## polar orthorhombic (Pca21) ZrO2 with Y on 6.25% of the cation sites and compensating vacancies on 1.56% of the O sites, (111) film at +2% biaxial strain, one quasi-random Zr30Y2O63 cell, uniform polarization reversal through the tetragonal structure
r2SCAN+rVV10 results
remark: this method missed its lab check; the tetragonal structure is distorted; real films switch at far lower fields
intrinsic coercive field from the path's steepest slope (forward): 6.5 MV/cm
intrinsic coercive field from the path's steepest slope (backward): 4.0 MV/cm

## Pca2₁ ZrO2 with 6.25% Cr on cation sites, compensated by vacancies on 1.56% of O sites, σ = 0, one Zr30Cr2O63 SQS supercell, coherent polarization reversal with polar/spacer layer exchange
DFT-LDA results
remark: the same calculation in r2SCAN+rVV10 missed its lab check; real films switch at far lower fields
intrinsic coercive field from the path's steepest slope (forward): 8.2 MV/cm
intrinsic coercive field from the path's steepest slope (backward): 5.6 MV/cm

## wz-Al0.67Sc0.33N containing compensating V_cation (2.08% of cation sites) and V_N (2.08% of N sites), zero stress, single Al31Sc16N47 SQS, homogeneous polarization switching via the nonpolar h-BN-like phase
r2SCAN+rVV10 results
remark: this method missed its lab check; real films switch at far lower fields
intrinsic coercive field from the path's steepest slope (forward): 10.2 MV/cm
intrinsic coercive field from the path's steepest slope (backward): 10.8 MV/cm

## AlN (wurtzite), Sc content 16.7% of cation sites, Al40Sc8N48 SQS (one configuration), (0001) film strained biaxially by 0%, homogeneous +P to -P or reverse switching through the layered hexagonal structure
r2SCAN+rVV10 results
remark: this method missed its lab check; real films switch at far lower fields
intrinsic coercive field from the path's steepest slope (forward): 30.7 MV/cm
intrinsic coercive field from the path's steepest slope (backward): 30.8 MV/cm

## polar orthorhombic (Pca21) HfO2 with Ti on 3.12% of the cation sites, σ = 0, one Hf31TiO64 SQS supercell, coherent polarization reversal with polar/spacer layer exchange
GGA-PBEsol results
remark: the same calculation in r2SCAN+rVV10 missed its lab check; real films switch at far lower fields
intrinsic coercive field from the path's steepest slope (forward): 15.3 MV/cm
intrinsic coercive field from the path's steepest slope (backward): 15.2 MV/cm

## GaN (wurtzite), Lu content 16.7% of cation sites, zero stress, single Ga40Lu8N48 SQS, homogeneous polarization switching via the nonpolar h-BN-like phase
r2SCAN+rVV10 results
remark: this method missed its lab check; real films switch at far lower fields
intrinsic coercive field from the path's steepest slope (forward): 31.1 MV/cm
intrinsic coercive field from the path's steepest slope (backward): 30.9 MV/cm

## polar orthorhombic (Pca21) HfO2 with La on 6.25% of the cation sites and Ta on 6.25% of the cation sites, zero external stress, single Hf28La2Ta2O64 SQS cell, concerted ferroelectric switching via tetragonal geometry
r2SCAN+rVV10 results
remark: this method missed its lab check; real films switch at far lower fields
intrinsic coercive field from the path's steepest slope (forward): 14.2 MV/cm
intrinsic coercive field from the path's steepest slope (backward): 15.1 MV/cm

## Al0.83Sc0.17N (wurtzite), Gd content 16.7% of cation sites, zero stress, single Al32Sc8Gd8N48 SQS, homogeneous polarization switching via the nonpolar h-BN-like phase
r²SCAN results
remark: the same calculation in r2SCAN+rVV10 missed its lab check; real films switch at far lower fields
intrinsic coercive field from the path's steepest slope (forward): 21.3 MV/cm
intrinsic coercive field from the path's steepest slope (backward): 24.1 MV/cm

## Pca2₁ ZrO2 with 6.25% Be on cation sites, compensated by vacancies on 3.12% of O sites, unstressed, one Zr30Be2O62 SQS, uniform polarization inversion, SA-type oxygen displacement across the cation planes, Pbcm structure on the path
DFT-LDA results
remark: the same calculation in r2SCAN+rVV10 missed its lab check; real films switch at far lower fields
intrinsic coercive field from the path's steepest slope (forward): 18.0 MV/cm
intrinsic coercive field from the path's steepest slope (backward): 21.1 MV/cm

## polar orthorhombic HfO2 doped with 6.25% Si (cation-site basis), dopant-ordered by filling adjacent cation planes perpendicular to the Pca2_1 c axis in turn, stress-free conditions, Hf30Si2O64 computational cell, concerted polarization reversal of the whole cell via the tetragonal state
GGA-PBEsol results
remark: the same calculation in r2SCAN+rVV10 missed its lab check; the tetragonal structure is distorted; real films switch at far lower fields
intrinsic coercive field from the path's steepest slope (forward): 10.7 MV/cm
intrinsic coercive field from the path's steepest slope (backward): 10.7 MV/cm

## polar orthorhombic (Pca21) Hf0.5Zr0.5O2 with Lu on 6.25% of the cation sites and Ta on 6.25% of the cation sites, stress-free, one quasi-random Hf14Zr14Lu2Ta2O64 cell, uniform polarization reversal with oxygen crossing the cation planes, through Pbcm
r2SCAN+rVV10 results
remark: this method missed its lab check; real films switch at far lower fields
intrinsic coercive field from the path's steepest slope (forward): 16.0 MV/cm
intrinsic coercive field from the path's steepest slope (backward): 15.9 MV/cm

## zinc- and zirconium-codoped wurtzite GaN, with 16.7% and 16.7% of cation sites occupied, respectively, zero stress, single Ga32Zn8Zr8N48 SQS, homogeneous polarization switching via the nonpolar h-BN-like phase
r2SCAN+rVV10 results
remark: this method missed its lab check; real films switch at far lower fields
intrinsic coercive field from the path's steepest slope (forward): 24.0 MV/cm
intrinsic coercive field from the path's steepest slope (backward): 25.0 MV/cm

## La–Sc co-doped polar o-phase Hf0.5Zr0.5O2 (Pca2_1) with La on 3.12% and Sc on 3.12% of cation sites, compensated by vacancies on 1.56% of O sites, unstressed, one Hf15Zr15LaScO63 SQS, uniform polarization inversion, SA-type oxygen displacement across the cation planes, Pbcm structure on the path
DFT-LDA results
remark: the same calculation in r2SCAN+rVV10 missed its lab check; real films switch at far lower fields
intrinsic coercive field from the path's steepest slope (forward): 17.0 MV/cm
intrinsic coercive field from the path's steepest slope (backward): 17.6 MV/cm

## Pca2₁ Hf0.5Zr0.5O2 with 6.25% Gd on cation sites, compensated by vacancies on 1.56% of O sites, ε = +3% (biaxial), (111) film, Hf15Zr15Gd2O63 SQS supercell, uniform P reversal, oxygen moving across the cation planes via a Pbcm structure
DFT-LDA results
remark: the same calculation in r2SCAN+rVV10 missed its lab check; real films switch at far lower fields
intrinsic coercive field from the path's steepest slope (forward): 20.4 MV/cm
intrinsic coercive field from the path's steepest slope (backward): 19.1 MV/cm

## polar orthorhombic (Pca21) ZrO2 with Ca on 3.12% of the cation sites and Mo on 3.12% of the cation sites, zero external stress, single Zr30CaMoO64 SQS cell, concerted ferroelectric switching via tetragonal geometry
GGA-PBEsol results
remark: the same calculation in r2SCAN+rVV10 missed its lab check; real films switch at far lower fields
intrinsic coercive field from the path's steepest slope (forward): 8.2 MV/cm
intrinsic coercive field from the path's steepest slope (backward): 7.9 MV/cm

## magnesium- and zirconium-codoped wurtzite AlN, with 16.7% and 16.7% of cation sites occupied, respectively, zero stress, single Al32Mg8Zr8N48 SQS, homogeneous polarization switching via the nonpolar h-BN-like phase
r2SCAN+rVV10 results
remark: this method missed its lab check; real films switch at far lower fields
intrinsic coercive field from the path's steepest slope (forward): 15.6 MV/cm
intrinsic coercive field from the path's steepest slope (backward): 15.0 MV/cm